DFT results

amorphous-like RuO$_2$ layer on Ru(0001) with 3.8 surface OH per nm² (modelling Ru's native oxide), reaction AlMe2(OiPr) → AlMe(OiPr)* + Me* (AlMe2(OiPr) = isopropoxodimethylaluminium), lateral cell area 1.57 nm², under 10 Pa of gas by transition-state theory on optB88-vdW//r2SCAN+rVV10 (remark: r2SCAN+rVV10 missed its lab check on sticking probabilities; a higher saddle may lie on the way; a lower, reacted state exists; a structure isn't fully relaxed; its electronic state is in doubt; one patch of a glass that a learned potential made; the adsorbed molecule has a nearly broken bond; the reference surface relaxed to a lower form) → Arrhenius activation energy for reaction from the adsorbed state (250 °C) 0.09 eV, log10 of the rate constant from the adsorbed state in s⁻¹ at 250 °C 12.1, log10 of the site-normalised forward rate (s⁻¹) at 250 °C, reverse step neglected 4.3
bare amorphous HfO2, reaction [C6H5N]H* + HfCl4 → [C6H5N]HfCl3* + HCl at a full inhibitor layer of aniline (bound by aniline → C6H6N* + H*; 1.7 per nm²), less one molecule per cell,, 1.19 nm² cell, gas at 10 Pa by transition-state theory on optB88-vdW//r2SCAN+rVV10 (remark: not checked against measurements; from a constrained structure, not a true saddle; one patch of a glass that a learned potential made; the reference layer relaxed to a lower form; the true top may be higher; with estimated vibrations) → Arrhenius activation energy for reaction from the adsorbed state (250 °C) 1.79 eV, log10 of the rate constant from the adsorbed state in s⁻¹ at 250 °C -4.2, log10 of the reaction probability per impingement at T = 250 °C 0.0